r2SCAN predicts that Ag2CuAlO4 [P2/m] has a volume of 11.3 Å^3/atom.
r²SCAN+rVV10 gives Cl7 Hg1 Np2 [Cmmm] a volume of 31.3 Å^3/atom.
r2SCAN gives Co1 N1 P1 Sr2 [P21/m] a volume of 21.1 Å^3/atom.
r2SCAN gives Au2 Ca4 Rh1 [R-3m] a volume of 25.4 Å^3/atom.
r²SCAN+rVV10 predicts that Au2 Bi4 Pt1 [Cmmm] has a volume of 27.0 Å^3/atom.
r2SCAN gives Ba2 H6 Os1 [Fm-3m] a volume of 14.5 Å^3/atom.
r2SCAN gives F6 Ga1 K1 Pb1 [P312] a volume of 17.7 Å^3/atom.
r²SCAN+rVV10 predicts that C28H20Cl2F10P2Pt [P-1] has a volume of 10.8 Å^3/atom.
r²SCAN+rVV10 gives EuAtBr [Pnma] a volume of 33.4 Å^3/atom.
r2SCAN gives In1 Si2 Sr2 [P4/mbm] a volume of 26.5 Å^3/atom.
r²SCAN+U gives Fr2TlCrF6 [Fm-3m] a volume of 19.8 Å^3/atom.
r2SCAN predicts that Ge3 Li2 Y2 [Cmcm] has a volume of 19.1 Å^3/atom.
r2SCAN predicts that Hf2 Ru1 Si2 [C2/m] has a volume of 16.4 Å^3/atom.
r2SCAN predicts that La1 P1 Rh3 [I4mm] has a volume of 17.3 Å^3/atom.
r²SCAN+U predicts that Ca2 Cr1 O6 Ta1 [P21/c] has a volume of 11.5 Å^3/atom.
r2SCAN predicts that Cr1 Pd5 S1 [P4/mmm] has a volume of 15.2 Å^3/atom.